Computed values

DFT-PBEsol predicts that a neutral Te vacancy (site 1 of 5) in Hg6SeTe5 (Pm, no. 6) (24 atoms/cell) has a mean outward shift of the defect site's first shell of neighbours of -0.271 Å and a largest shift of a host atom of 2.993 Å.
DFT-r2SCAN gives neutral antisite Cu on the Al sublattice in Ti2Ir2CoCuAl2 (P-4m2, no. 115) (32 atoms/cell) a mean outward shift of the defect site's first shell of neighbours of 0.022 Å and a largest shift of a host atom of 0.054 Å.
DFT-r2SCAN predicts that neutral antisite Nb on the Si sublattice (site 1 of 3) in NbTi2Si3C6 (P3m1, no. 156) (48 atoms/cell) has a mean outward shift of the defect site's first shell of neighbours of 0.112 Å and a largest shift of a host atom of 0.114 Å.
DFT-r2SCAN predicts that neutral antisite In on the Zr sublattice (site 2 of 2) in Zr3In (P63/mmc, no. 194) (32 atoms/cell) has a mean outward shift of the defect site's first shell of neighbours of 0.001 Å and a largest shift of a host atom of 0.127 Å.
DFT-r2SCAN gives a neutral O vacancy (3-fold site) in LiMnPO4 (Cmcm, no. 63) (28 atoms/cell) (remark: not the ground state; doubtful: a label or description may not fit the structure that was computed) a mean outward shift of the defect site's first shell of neighbours of -0.167 Å.
DFT-r2SCAN gives neutral antisite Pb on the Zn sublattice in Pb3Zn2S5 (C2/m, no. 12) (30 atoms/cell) a mean outward shift of the defect site's first shell of neighbours of 0.298 Å and a largest shift of a host atom of 0.461 Å.
DFT-r2SCAN predicts that a neutral Ir vacancy (site 4 of 4) in V2Ir9Cu (P4/mmm, no. 123) (48 atoms/cell) has a mean outward shift of the defect site's first shell of neighbours of -0.030 Å and a largest shift of a host atom of 0.067 Å.
DFT-r2SCAN predicts that a neutral Ga vacancy (site 3 of 5) in InGa5N5Sb (P3m1) (36-atom cell) has a mean outward shift of the defect site's first shell of neighbours of 0.314 Å and a largest shift of a host atom of 0.431 Å.
DFT-r2SCAN gives a neutral Pd vacancy (8-fold site) in Hf3TiPd2 (P4mm) (24-atom cell) a mean outward shift of the defect site's first shell of neighbours of -0.040 Å and a largest shift of a host atom of 0.056 Å.
r²SCAN+rVV10 gives a neutral Ta-on-Mo antisite in Ta2MoSe4Te2 (P3m1) (36-atom cell) a mean outward shift of the defect site's first shell of neighbours of 0.059 Å and a largest shift of a host atom of 0.125 Å.
DFT-r2SCAN gives a neutral Sc vacancy in Sc2NiAg (P4/mmm, no. 123) (32 atoms/cell) a mean outward shift of the defect site's first shell of neighbours of -0.061 Å and a largest shift of a host atom of 1.213 Å.
DFT-HSE06 predicts that neutral antisite Te on the S sublattice in ordered MgS0.5Te0.5 (I-42d, no. 122) (32 atoms/cell) has a mean outward shift of the defect site's first shell of neighbours of 0.251 Å and a largest shift of a host atom of 0.254 Å.
DFT-r2SCAN predicts that a neutral K vacancy (14-fold site) in K4OBr2 (I4/mmm) (35-atom cell) has a mean outward shift of the defect site's first shell of neighbours of 0.136 Å and a largest shift of a host atom of 0.284 Å.
DFT-r2SCAN predicts that neutral antisite Rh on the Al sublattice (site 5 of 6) in Ir3RhAl6 (P3m1, no. 156) (30 atoms/cell) has a mean outward shift of the defect site's first shell of neighbours of 0.069 Å and a largest shift of a host atom of 0.093 Å.
DFT-HSE06 gives a neutral S vacancy (site 1 of 2) in Ge3SSeTe (P1, no. 1) (36 atoms/cell) a mean outward shift of the defect site's first shell of neighbours of -0.101 Å and a largest shift of a host atom of 0.736 Å.
DFT-r2SCAN predicts that neutral antisite Ti on the Cr sublattice in Ti2Cr2C3N (R-3m, no. 166) (32 atoms/cell) has a mean outward shift of the defect site's first shell of neighbours of 0.049 Å and a largest shift of a host atom of 0.143 Å.
DFT-r2SCAN predicts that a neutral Ni vacancy (next to 4 Co, 2 Cu and 6 Ni) in Co5Ni3Cu2 (Pm) (40-atom cell) has a mean outward shift of the defect site's first shell of neighbours of -0.022 Å and a largest shift of a host atom of 0.038 Å.
DFT-r2SCAN predicts that a neutral O vacancy (next to 6 Zn) in MgZn2O3 (P-3m1, no. 164) (24 atoms/cell) has a mean outward shift of the defect site's first shell of neighbours of -0.075 Å and a largest shift of a host atom of 0.440 Å.
DFT-r2SCAN predicts that neutral antisite Au on the Cu sublattice (next to 1 Au, 1 In and 6 Sn) in Au2Cu3InSn6 (R-3, no. 148) (24 atoms/cell) has a mean outward shift of the defect site's first shell of neighbours of 0.086 Å and a largest shift of a host atom of 0.096 Å.
DFT-r2SCAN gives a neutral Sn vacancy (next to 2 Se and 4 Te) in Sn2Ge5Se3Te4 (P1) (28-atom cell) a mean outward shift of the defect site's first shell of neighbours of 0.003 Å and a largest shift of a host atom of 0.587 Å.
DFT-r2SCAN predicts that a neutral Ti vacancy (site 2 of 2) in ordered Hf0.2Ti0.8C (R-3m, no. 166) (40 atoms/cell) has a mean outward shift of the defect site's first shell of neighbours of 0.067 Å and a largest shift of a host atom of 0.068 Å.
DFT-PBEsol predicts that neutral antisite Ni on the Mg sublattice in MgNi9Sb2 (P4/mmm, no. 123) (48 atoms/cell) has a mean outward shift of the defect site's first shell of neighbours of -0.066 Å and a largest shift of a host atom of 0.072 Å.
DFT-r2SCAN gives a neutral Zr vacancy (15-fold site) in Zr10NiSnSb4 (C2, no. 5) (32 atoms/cell) a mean outward shift of the defect site's first shell of neighbours of -0.002 Å and a largest shift of a host atom of 0.250 Å.
DFT-r2SCAN predicts that a neutral Pt vacancy (site 2 of 3) in Pt5Al (P4/mmm) (54-atom cell) has a mean outward shift of the defect site's first shell of neighbours of -0.059 Å and a largest shift of a host atom of 0.113 Å.